compound  space group  system  method  remark  result
SrCdZnAs2  P3m1  neutral Zn-on-As antisite defect (next to 3 Cd and 1 Zn), supercell size: 45 atoms, reference: pure elements  SevenNet-l3i5 (machine-learned potential)  -  formation energy 1.64 eV
SiGeO4  Pnc2  -  revPBE+D3(BJ)  -  computed widest gap near the Fermi level 2.762 eV; computed gap between filled and empty levels 2.762 eV
GeSi2O6  C2  neutral Ge vacancy, 36 atoms per supercell  LDA  -  computed widest gap near the Fermi level 3.532 eV; computed gap between filled and empty levels 0.254 eV
InGa2Al3As6  Pm  Pb-on-Ga substitution (site 1 of 2), substitution level 1/4  HSE  -  computed widest gap near the Fermi level 0.312 eV; computed gap between filled and empty levels 0.000 eV
tantalum diarsenide  C2/m  (100) facet, 8.1-Å-thick slab  RPBE  -  work function 4.49 eV
TiSnSi8C10  Pm  -  GGA-PBE  doubtful: it includes the strain energy of another functional's geometry  energy of mixing from SnSi4C5 and TiSi4C5 in the R3m structure -13.43 meV/atom
LaFe2Ge2  I4/mmm  -  PET-OMat-S (machine-learned potential)  -  volume 17.5 Å³ per atom
copper indium telluride  I-42d  neutral In vacancy, 32 atoms per supercell  LDA  -  computed gap between filled and empty levels 0.000 eV
bcc tungsten  -  substitutional Nb atom, substitution level 1/32  SCAN  -  density of states within about 0.4 eV of the Fermi level 0.401 states/eV per atom
ε-ditungsten carbide  -  B-on-C substitution (site 1 of 2), substitution level 1/9  GGA-PBE  -  lattice constant a 5.258 Å; lattice constant c 4.768 Å; mean distance from the doped site to its 6 nearest neighbours 2.137 Å; change in volume per atom 0.520 %
TiHfCN  R3m  O-on-N substitution, with 25% oxygen  r²SCAN  -  lattice constant a 3.147 Å; lattice constant c 15.39 Å; mean distance from the doped site to its 6 nearest neighbours 2.284 Å; change in volume per atom 0.354 %
fcc palladium  -  substitutional Ag atom, with 6.25% silver  GGA-PBEsol  -  lattice constant a 3.888 Å; mean distance from the doped site to its 12 nearest neighbours 2.761 Å; change in volume per atom 0.755 %